First-principles data

SrLaAg2Ge2 (P-3m1) by r2SCAN → number of electrons in occupied 4s states per Ge atom 1.5, centre of gravity of the occupied Ge 4s states with respect to the Fermi energy -8.04 eV, number of electrons in occupied 4p states per Ge atom 3.5, centre of gravity of the occupied Ge 4p states with respect to the Fermi energy -1.55 eV